First-principles data

Compound	Space group	Case	Theory	Remark	Result
Al<sub>3</sub>P<sub>2</sub>As	No. 156	-	r²SCAN	-	cell parameter a 3.917 angstrom; c lattice constant 9.596 angstrom
strontium zirconate (SrZrO<sub>3</sub>)	No. 15	(001) slab, 11.1 Å film	MS-B86bl	doubtful: it includes the strain energy of another functional's geometry	surface formation energy 0.75 J m-2
ordered LaRuIrAs<sub>1.5</sub>P<sub>0.5</sub>	No. 5	-	HSE06	-	average DOS within approximately ±0.4 eV of the Fermi level 0.347 states/eV per atom
BaMnP<sub>2</sub>S<sub>8</sub>	No. 147	-	MACE-MPA-0 (machine-learned potential)	-	elastic constant C<sub>44</sub> 15.68 GPa; Poisson's ratio (Hill) 0.213; polycrystalline longitudinal sound velocity 4.049 km/s; speed of sound (shear waves, polycrystal) 2.445 km/s; Θ<sub>D</sub> (elastic) 287.0 K
Pd<sub>4</sub>Cu<sub>3</sub>In<sub>2</sub>	No. 12	-	r²SCAN	-	mean atomic volume 14.9 Å³ per atom
Y2SiSe	I41/amd	(001) surface, 8.6 Å film	HISS	doubtful: it includes the strain energy of another functional's geometry	surface formation energy 0.75 J m-2
TaSn<sub>2</sub>	No. 151	-	r²SCAN	-	cell parameter a 5.369 angstrom; c lattice constant 7.409 angstrom
U<sub>3</sub>Pd<sub>3</sub>Sb<sub>4</sub>	No. 220	-	r2SCANh	-	computed maximum gap around the Fermi energy 0.590 eV; computed energy gap between occupied and unoccupied states 0.590 eV; maximum local spin moment 2.102 μB
AlB2-type molybdenum diboride	-	-	HSE06	-	average DOS within approximately ±0.4 eV of the Fermi level 0.395 states/eV per atom
Y2RuNi3P4	P-4m2	-	vdW-DF-cx	-	average DOS within approximately ±0.4 eV of the Fermi level 0.438 states/eV per atom
RhZn<sub>2</sub>Ga	No. 123	neutral antisite Rh on the Zn sublattice (Rh<sub>Zn</sub>), 32-atom cell, from the pure elements	HSE06	doubtful: it includes the strain energy of another functional's geometry	formation energy E<sub>f</sub> -1.49 eV
Sr<sub>2</sub>IrAuC	No. 123	-	MS0	-	average DOS within approximately ±0.4 eV of the Fermi level 0.341 states/eV per atom
Nb<sub>2</sub>IrAl<sub>3</sub>	-	slab cut parallel to the (10-10) plane, about 9 Å thick (on the ordered crystal's own axes), with Ga for the outermost Al	HSE06	-	electron work function 3.91 eV
MgY4In3	-	(100) film, about 10 Å thick ({110} on the underlying cubic axes), with Pb for the outermost In	HSE12s	-	computed energy band gap 0.00 eV
Ge<sub>2</sub>SbTe<sub>4</sub>	No. 12	(110) slab, 7.8 Å film	HSEsol	-	average DOS within approximately ±0.2 eV of the Fermi level 0.397 states/eV per atom
La<sub>2</sub>BiO<sub>2</sub>	No. 139	neutral Bi vacancy defect (Vac<sub>Bi</sub>), 25-atom cell, from the pure elements	LAK	doubtful: it includes the strain energy of another functional's geometry	formation energy E<sub>f</sub> 1.16 eV